{"compound": "Ti(NMe2)4 adsorbed on fluorinated bixbyite In2O3(111), with 3.4 bridging F per nm²", "system": "coverage 0.56 per nm², intact", "method": "r²SCAN+rVV10", "remark": "a bond of the surface opens", "shortest bond from adsorbate N to surface In [Å]": 2.29, "shortest bond from adsorbate Ti to surface F [Å]": 1.98, "largest change in Ti-N bond length on adsorption [Å]": 0.239, "largest change in C-N bond length on adsorption [Å]": 0.043, "largest change in C-H bond length on adsorption [Å]": -0.011}